Computed values

HSE06 gives a gold substitutional on aluminum (Au_Al) in α-Al2O3 (charge -1, spin 1/2, about C1 symmetry, nucleus: Al with 6 O at 1.84 to 2.01 Å, 2.86 Å from the atom with the most spin) (remark: the isotropic part lacks core polarization) a ²⁷Al principal hyperfine constant A_ii (smallest in magnitude) of -4.99 MHz, a principal ²⁷Al hyperfine coupling of second-largest magnitude of -6.22 MHz and an aluminum-27 A-tensor principal value with the largest magnitude of -6.79 MHz.